First-principles data

With GGA-PBEsol, we obtain for IrSeBr (space group Pmmn, orthorhombic) (remark: doubtful: it includes the strain energy of another functional's geometry) a formation energy from the elements of -0.30 eV per atom.
With RPA@r2SCAN, we obtain for Sc3Sn (space group Pm-3m) a formation energy from the elements of -0.44 eV per atom.
With r²SCAN, we obtain for Al5P2As2Sb (space group R3m, rhombohedral) a formation energy from the elements of -0.55 eV per atom.
Calculations on LiBaYICl5 (space group P1, triclinic) with PET-OMat-S (machine-learned potential) yield a formation energy from the elements of -2.32 eV per atom.
With MACE-MPA-0 (machine-learned potential), we obtain for NaAg2ScCl6 (space group R3) a formation energy from the elements of -1.50 eV per atom.
With PET-OMat-S (machine-learned potential), we obtain for the Ta-Nb-Ru-Co compound TaNbRu2Co2 (space group Imm2, orthorhombic) a formation energy from the elements of -0.12 eV per atom.
With GGA-PBEsol, we obtain for tantalum zirconium tungsten carbide (TaZrW2C4) (space group P2/m, monoclinic) a formation energy from the elements of -0.38 eV per atom.
With LAK, we obtain for lead cadmium sulfide (Pb3Cd2S5) (space group R3m, rhombohedral) (remark: doubtful: it includes the strain energy of another functional's geometry) a formation energy from the elements of -0.80 eV per atom.
Calculations on the Ta-Ti-Pt compound TaTi5Pt2 (space group P-4m2, tetragonal) with r2SCAN-L (remark: doubtful: it includes the strain energy of another functional's geometry) yield a formation energy from the elements of -0.58 eV per atom.
Calculations on the Rh-Co-Ru-Al compound RhCo2Ru2Al5 (space group P4/mmm, tetragonal) with r²SCAN yield a formation energy from the elements of -0.73 eV per atom.
With DFT-LDA, we obtain for CuBSi4N4 (space group P-43m, cubic) (remark: doubtful: it includes the strain energy of another functional's geometry) a formation energy from the elements of 1.07 eV per atom.
Calculations on calcium lanthanum selenide (CaLaSe2) (space group P4/mmm, tetragonal) with r2SCAN+SOC yield a formation energy from the elements of -2.24 eV per atom.
Calculations on Al2BN2P (space group P3m1) with MACE-MPA-0 (machine-learned potential) yield a formation energy from the elements of -0.75 eV per atom.
Calculations on GdMgAsO (space group P4/nmm) with r²SCAN yield a formation energy from the elements of -2.17 eV per atom.
Calculations on CdH2F4 (space group Fddd, orthorhombic) with DFT-LDA (remark: doubtful: it includes the strain energy of another functional's geometry) yield a formation energy from the elements of -2.06 eV per atom.
With rev-vdW-DF2, we obtain for Ti2WS2Se4 (space group P3m1) a formation energy from the elements of -0.95 eV per atom.
Calculations on Mg2BeHg9S6Te6 (space group Cm, monoclinic) with HSE (remark: doubtful: it includes the strain energy of another functional's geometry) yield a formation energy from the elements of -0.40 eV per atom.
Calculations on Bi8TeSe3S2 (space group Pm, monoclinic) with mBEEF (remark: doubtful: it includes the strain energy of another functional's geometry) yield a formation energy from the elements of -0.18 eV per atom.
Calculations on MgIn2Se2S2 (space group C2, monoclinic) with GGA-PBEsol yield a formation energy from the elements of -0.75 eV per atom.
With SevenNet-l3i5 (machine-learned potential), we obtain for Sc6SnGeS4 (space group C2/m, monoclinic) a formation energy from the elements of -1.52 eV per atom.
Calculations on C7H4Br2S (space group P21/m, monoclinic) with rVV10 yield a formation energy from the elements of 0.03 eV per atom.
Calculations on cesium potassium gold antimonide (CsK2Au3Sb2) (space group R-3m, rhombohedral) with r2SCAN+D3(BJ) yield a formation energy from the elements of -0.55 eV per atom.
With HSE, we obtain for the Ta-W-Al compound TaWAl10 (space group P312, trigonal) a formation energy from the elements of -0.21 eV per atom.
With PET-OMat-S (machine-learned potential), we obtain for scandium aluminum gallium nitride (Sc2Al2GaN5) (space group R-3m, rhombohedral) a formation energy from the elements of -1.23 eV per atom.
With PET-OMAD-S (machine-learned potential), we obtain for the La-Cu-Al-Sn compound La2Cu3AlSn4 (space group P-4m2, tetragonal) a formation energy from the elements of -0.46 eV per atom.
With HSE, we obtain for manganese sulfide (Mn2S3) (space group R-3c, rhombohedral) (remark: doubtful: it includes the strain energy of another functional's geometry) a formation energy from the elements of -0.40 eV per atom.
With r²SCAN, we obtain for the Au-Pd-Ag compound Au2PdAg (space group Fm-3m, cubic) a formation energy from the elements of -0.09 eV per atom.
Calculations on As3Te2S2 (space group C2/m) with GGA-PBEsol yield a formation energy from the elements of 0.05 eV per atom.
Calculations on the Ni-Au compound NiAu5 (space group P2/m, monoclinic) with MACE-MPA-0 (machine-learned potential) yield a formation energy from the elements of 0.06 eV per atom.
Calculations on NiGa2P3 (space group Cm) with GGA-PBEsol yield a formation energy from the elements of -0.22 eV per atom.
With r2SCAN+rVV10, we obtain for molybdenum chromium nitride (Mo2CrN) (space group P63/mmc, hexagonal) a formation energy from the elements of 0.04 eV per atom.
Calculations on magnesium tin zinc oxide (MgSnZn4O6) (space group P3, trigonal) with DFT-LDA (remark: doubtful: it includes the strain energy of another functional's geometry) yield a formation energy from the elements of -1.86 eV per atom.